Q: What does ωB97M-V//r2SCAN+rVV10 give for the etch reaction ScF3(s) + PEt3(g) → ScF3(PEt3)(g) of ScF3 bulk (space group Pm-3m) (remark: only r2SCAN+rVV10 has a lab check's verdict)?
A: The overall reaction energy per atom removed is 2.37 eV.

Q: What does rev-vdW-DF2 give for the elementary step Al(C2H5)F* + * → AlF* + C2H5* on Al-terminated NiAl(100) (remark: this method puts whole depositions too far uphill)?
A: The reaction energy (each species adsorbed separately) is -0.39 eV.

Q: What does DD-r2SCAN give for Ge_Si-Pt_Si in diamond cubic silicon (total magnetization (μB): 0 for q = 0, 1 for q = -1) (remark: the spin is unsure; the pair isn't bound at some charges; such values missed their lab check)?
A: The relaxation energy (charge 0, from the geometry of charge -1) is 0.13 eV, the Huang Rhys factor (charge 0, from the geometry of charge -1) is 9.2, the effective phonon energy (charge 0, along the 0/-1 configuration coordinate) is 14 meV, the relaxation energy (charge -1, from the geometry of charge 0) is 0.13 eV, the Huang Rhys factor (charge -1, from the geometry of charge 0) is 12 and the effective phonon energy (charge -1, along the 0/-1 configuration coordinate) is 11 meV.

Task: estimate the DFT-HSE06 result for Sc_Hf-Sr_Hf in o-hafnium oxide (space group No. 29) (lowest formation energy configuration for each q) (remark: not checked against measurements).
Answer: relaxation volume (charge -1, Fermi level at the valence band top) 14.1 Å³, relaxation volume (charge -1, Fermi level at the conduction band bottom) 12.7 Å³, slope of the formation energy with tensile biaxial strain in the (001) plane (charge -1, Fermi level at the valence band top) -190 meV/% and slope of the formation energy with tensile strain under uniaxial stress along [100] (charge -1, Fermi level at the valence band top) -66 meV/%

Q: What does DFT-r2SCAN give for Y_i in amorphous TiO2 (net charge +3, mean of the cells) (remark: a learned potential made the glass)?
A: The Bader charge of Y (at the transition state of migration) is 2.25 e, the net spin moment (at the transition state of migration) is 0.0 μB, the distance from Y to its nearest atom (at the transition state of migration) is 2.15 Å and the strain energy of the glass (at the transition state of migration) is 5.08 eV.

Task: estimate the r2SCAN + harmonic transition-state theory result for an N dangling bond (backed by three Ga) near the interface of SiO2 on the polar faces of GaN (0.9 Å into the GaN from interface 2, the N face, (000-1), of GaN against SiO2, total charge 0, reaction: N-H → bare N + H on a nearby anion) (remark: one path at one site in one model; only H's modes are counted, with one too many at the saddle; no tunnelling; not checked against measurements).
Answer: kinetic isotope effect on the forward rate, hydrogen over deuterium (at 125 °C) 2.5 and kinetic isotope effect on the forward rate, hydrogen over deuterium (at 400 °C) 1.6

Q: What does DFT-HSE06 give for interstitial Si in rhombohedral BaTiO3 (space group R3m) (with the pure elements as reservoirs) (remark: a lower state may be missing; not checked against measurements)?
A: The formation energy with Fermi level in mid gap is -0.35 eV, the most stable charge with Fermi level in mid gap is 4 e, the formation energy with Fermi level at valence band top (charge +4) is -8.67 eV and the formation energy with Fermi level at valence band top (charge +2) is -2.64 eV.

Task: estimate the r2SCAN on r2SCAN+rVV10 geometries result for the reaction Si-O + H2 → Si-H + H-O of one molecule with one Si-O bond in a-Hf2Si2O5N2 (at one 1.59 Å bond picked as typical, with the attacked Si bonded to 2 O and 2 N, and the leaving O to 1 Si and 1 Hf at an angle of 171° to the bond) (remark: the same calculation in r2SCAN+rVV10 missed its lab check on reaction energies; a learned potential made the glass; the search is unsure in glasses with a metal; the attacked bond doesn't fully break).
Answer: reaction energy (from the free gas and the empty glass, negative if favourable) 1.41 eV

Task: estimate the BEEF-vdW on rescaled rev-vdW-DF2 geometries result for Sc in place of one Rh atom in the top plane of the stepped Rh(211) surface (remark: the same calculation in rev-vdW-DF2 missed its lab check on pure metals).
Answer: substitution energy (Sc taken from solid Sc, Rh returned to solid Rh) -2.64 eV and segregation energy (from the like site 4.5 Å deep, negative if this site is favored) -0.67 eV

Task: estimate the DFT-HSE06 result for Al_Si-Si_N in beta-silicon nitride (at the N site with 3 Si neighbors (average distance 1.73 Å), spin moment 0 μB in the 0 charge state and 1 μB in the -1 charge state, with the -1 charge state in a metastable structure) (remark: one charge is never the lowest (negative U); the pair isn't bound at some charges; such values missed their lab check).
Answer: emission width at 0 K (hole capture at charge -1) 0.43 eV

Q: What does r2SCAN-D4/SMD//B3LYP-D4 give for the aqueous cleavage of the Si-O bond of Si(OH)3-OGe(OH)3 (a cluster model of SiGe's oxide) by F⁻ with NH4⁺ (associative mechanism, 3 additional explicit waters, preformed etchant complex at 1 mol/L) (remark: this method missed its lab check)?
A: The Gibbs energy of the reactant complex relative to the separated reactants (25 °C) is -7.6 kJ/mol, the Gibbs energy of the first transition state relative to the separated reactants (Si-F forms, 25 °C) is 26.0 kJ/mol, the Gibbs energy of the intermediate relative to the separated reactants (adduct, 25 °C) is 3.0 kJ/mol, the Gibbs energy of the second transition state relative to the separated reactants (Si-O breaks, 25 °C) is 32.7 kJ/mol and the Gibbs energy of the product complex relative to the separated reactants (25 °C) is 0.8 kJ/mol.

Task: estimate the CCSD(T)//ωB97X-D3(BJ) result for gaseous AuCl(PMe3) (name: chloro(trimethylphosphine)gold) (remark: not checked against measurements).
Answer: vertical ionization energy 9.11 eV and adiabatic ionization energy 9.00 eV

Q: What does CCSD(T)//ωB97X-D3(BJ) give for the oxidative addition reaction IrCl(CO)3 + CH3OH → IrH(CH3O)Cl(CO)3 in the gas phase (remark: the same calculation in ωB97M-V missed its lab check on transition metals' reaction enthalpies)?
A: The reaction enthalpy at 298 K is 48.3 kJ/mol.

Task: estimate the DFT-r2SCAN result for an O vacancy holding one H (charge +1) in amorphous In-Zn mixed oxide with a molar In-to-Zn ratio of 1:5 (remark: not checked against measurements; a learned potential made the glass; with the core hole its sign may differ; some sites include a lasting rearrangement of the glass).
Answer: scatter (1σ) of the initial-state O 1s binding-energy shift (among 19 sites, each averaged over the O within 4 Å of the defect, relative to the same atoms without it) 0.13 eV

Task: estimate the transition-state theory on rev-vdW-DF2 with r2SCAN+rVV10's prefactor result for an isolated Ge adatom on the bare GaN(10-10) surface (remark: the same calculation in r2SCAN+rVV10 missed its lab check on barriers; the adatom is metastable, as it's lower once it enters or rearranges the surface; assumes that the spin changes freely along the path).
Answer: rate per path of hopping in the easiest direction (25 °C) 45000 s⁻¹, rate per path of hopping in the easiest direction (100 °C) 1.8e+06 s⁻¹, rate per path of hopping in the easiest direction (250 °C) 1.2e+08 s⁻¹ and rate per path of hopping in the easiest direction (400 °C) 1.3e+09 s⁻¹

Task: estimate the LAK on r2SCAN geometries result for a Ga atom (bonded to 4 O; 2.38 Å from the defect) at interstitial H (charge +1; as a hydroxyl; nearest metals Ga at 2.4 Å, Ga at 2.4 Å, Ga at 2.8 Å, Zn at 2.9 Å and Ga at 3.0 Å) in amorphous 1:4:1 indium-gallium-zinc oxide (remark: such values missed their lab check; a learned potential made the glass).
Answer: quadrupole coupling C_Q of ⁷¹Ga -19.4 MHz

Task: estimate the DD-RSH-CAM result for the point defect Cr_Sb in stibnite antimony trisulfide (space group No. 62) (Wyckoff position 4c, coordinated by 5 S at an average distance of 2.70 Å) (remark: this method missed its lab check on levels).
Answer: zero phonon line (electron capture at charge 0) 1.02 eV, relaxation energy (electron capture at charge 0) 0.66 eV, mean phonon energy (electron capture at charge 0) 33 meV, lower bound on the Huang Rhys factor (electron capture at charge 0) 19.8 and classical barrier to nonradiative capture (electron capture at charge 0) 0.05 eV

Task: estimate the PBE0-D3(BJ)//ωB97X-D3(BJ) result for the product complex for the gas-phase ligand-exchange reaction Zr(CH3)F3 + Al(CH3)3 → Zr(CH3)2F2 + Al(CH3)2F (multiplicity = 1) (remark: not checked against measurements).
Answer: enthalpy at 298 K relative to the separated reactants -113.3 kJ/mol

Q: What does DFT-r2SCAN give for the 12 O atoms (those within 4 Å of the defect) at an O vacancy (charge +2; the missing O was bonded to 1 In and 2 Ga; nearest metals In at 2.2 Å, Ga at 2.4 Å, Ga at 3.2 Å, In at 3.7 Å and Ga at 3.8 Å) in amorphous In-Ga-Zn oxide (In:Ga:Zn = 3:2:1) (remark: not checked against measurements; a learned potential made the glass; without the cell's charged background, about 0.2 eV higher per unit of positive charge)?
A: The mean initial-state O 1s binding-energy shift (relative to the same atoms without the defect) is 0.15 eV.

Task: estimate the optB86b-vdW on r2SCAN geometries result for W on Si's site in RhSi (space group Pnma) (rich limits set by the pure elements or spontaneous vacancies, ignoring other compounds) (remark: not checked against measurements).
Answer: solution energy (Rh-rich, W from bulk W) 1.89 eV and solution energy (Si-rich, W from bulk W) 3.46 eV

Q: What does HSE06 on r2SCAN+rVV10 geometries give for double-layer WSSe with AbA BcB stacking order and S-terminated outer surfaces (planes S, W, Se, Se, W, S) (vertical pressure Pz = 8 GPa, site labels in bottom-up order, uppercase anions) (remark: not checked against measurements)?
A: The splitting of the top two valence bands at K is 149 meV and the mean electrostatic potential at the upper layer's atoms minus the lower's is -103.7 mV.

Task: estimate the r2SCAN+rVV10 result for a free-standing (-111) film of 6 cation layers cut from monoclinic (P21/c) Hf0.5Zr0.5O2 (Hf and Zr in alternate planes, 2×1 cell, bare, doped with 2 Y for Hf and 1 O vacancy per 88 Å² cell, dopants in the second cation layer) (remark: not checked against measurements; includes a move of the O vacancy to the surface; the k-mesh can miss a band edge).
Answer: ionisation energy (face near the dopants) 6.50 eV, ionisation energy (far face) 6.83 eV, electron affinity (face near the dopants) 2.56 eV, electron affinity (far face) 2.89 eV and calculated band gap (counting any surface states) 3.94 eV

Task: estimate the optB88-vdW on rev-vdW-DF2 geometries result for an ordered monolayer of the carboxylic acid C11H5F17O2 (R-COOH → RCOO* + H*, R = 1H,1H,2H,2H-perfluorodecyl, H* on a surface anion) on bare rutile GeO2(110) (2.24 molecules per nm², 2 per cell) (remark: not checked against measurements; sensitive to the slab's thickness).
Answer: reaction energy per molecule (from the uncoated surface and the gas, negative if favourable) -3.24 eV

Task: estimate the r2SCAN+rVV10 result for rutile-phase TiO2 containing 1 Gd in place of Ti and 1 F in place of O per 16 formula units (lowest-energy configuration in the search, zero-stress geometry, symmetry Cm) (remark: not checked against measurements; the rutile cell can't hold a distortion that may lower it).
Answer: effective coordination number of Gd 5.9, largest displacement of Gd from its ideal site 0.35 Å, largest displacement of O from its ideal site 0.41 Å and largest displacement of F from its ideal site 0.13 Å